Calculated properties

Compound, Space group, System, measured, Theory, Remark, Result
BaPb2Te3, P-3m1, -, -, G0W0+BSE, -, 50th-percentile optical transition energy 3.185 eV
Ca3La3As2PS3, Cm, -, -, HSE06, -, average distance from the La site to its 6 nearest neighbors 2.984 Å
BaCaTi2O6, Amm2, biaxially strained by -3% in the (010) plane, -, MACE-MPA-0 (machine-learned potential), -, average volume per atom 12.1 Å3/atom
TeSe, P1, "under uniaxial strain of +1% in the [100] direction, other dimensions fixed", "unstrained Se0.5Te0.5 (alloy, P3121): optical gap 0.75 eV (approximate, nominal composition, optical absorption)", MN15-L, -, calculated Eg 1.06 eV
Cd3AlGa2Bi3Te3, Cm, Cm order with 67% unlike pairs, -, r2SCAN, -, lattice parameter a 7.847 Å; b-axis lattice constant 13.68 Å; c lattice constant 7.959 Å; theoretical density 6.225 g/cm³; average nearest-neighbor distance 2.739 Å
WOBr2I2, P1, -, -, r2SCAN+rVV10, -, average volume per atom 28.9 Å3/atom
Cu7Ag, P-6m2, +1.5% biaxial strain in the (10-10) plane, -, TPSS, -, calculated Eg 0.00 eV
Zr2FeSi2, C2/m, -, -, PBEsol, -, ΔHf -0.93 eV atom⁻¹
Fe5Si, P4/mmm, -, -, PBEsol, doubtful: it relaxed to a cell whose proportions differ from the given one's by over 8%, C13 175.1 GPa; C33 328.8 GPa; C44 145.2 GPa; highest spin magnetic moment among all atomic sites 2.376 μ_B; Poisson's ratio νH in the Hill approximation 0.290
polar orthorhombic zirconium(IV) oxide, -, -, ZrO2 (phase not stated): refractive index 2.2 (mean index), HSE06+BSE, -, n_BSE(589 nm) 2.341
Zr3PtS8, P-3m1, -, -, r2SCAN+D3(BJ), -, calculated direct band gap 1.449 eV
FeSbTe, P2_1/c, -, -, r2SCAN, doubtful, CBM effective mass 2.76 m_e
Cs2Ca2PAs, P2_1/m, -, -, HSE06, -, E − E(P4mm ordering) -0.604 meV/atom
InGa3AlSb5, Cm, -, -, PBEsol, doubtful: it relaxed to a cell whose proportions differ from the given one's by over 8%, calculated Eg 0.00 eV
Be2Zn3S4Te, R3m, -, -, M08-SO, -, lowest photon energy hν with α ≥ 10 μm⁻¹ 6.048 eV; 589 nm reflectivity 14.08 %; index of refraction n for 589 nm light 2.201; k at 589 nm 0.000; index of refraction n for 193 nm light 3.056; k at 193 nm 0.244
HfTiS3Se, Pm, -, -, r2SCAN+D3(BJ), -, ΔHf -1.64 eV atom⁻¹